Q: What does BEEF-vdW give for InAlN2 (I-42d) (-1.5% uniaxial strain along [001])?
A: The cell volume per atom is 13.1 Å3/atom.

Task: estimate the r²SCAN result for hexagonal CoMoSi (P-62m) (in the unit cell of TiCoSi) (remark: doubtful: the average over energy may be far from the value at the Fermi level itself, and can even change the other way).
Answer: density of states within about 0.2 eV of the Fermi energy 1.020 states/eV per atom

Q: What does PBEsol give for rhombohedral Al3BN4 (R3m)?
A: The cell volume per atom is 9.4 Å3/atom.

Task: estimate the HSE12+SOC result for orthorhombic AlGaLaZn2 (Imm2).
Answer: calculated energy band gap 0.00 eV

Task: estimate the HSE06 result for CsRb3K2As2 (P3m1) (+1% uniaxial strain along [0001]).
Answer: calculated direct band gap 0.646 eV

Task: estimate the r²SCAN result for Mn6Al2GaSi3 (Immm).
Answer: heat of formation -0.26 eV atom⁻¹

Q: What does PBEsol give for trigonal SSe3Zn4 (P3m1) (P = 1.5 GPa)?
A: The cell volume per atom is 21.1 Å3/atom.

Task: estimate the optB86b-vdW result for monoclinic PtS3SeSn (Cm) (remark: doubtful: it includes the strain energy of another functional's geometry).
Answer: heat of formation -0.49 eV atom⁻¹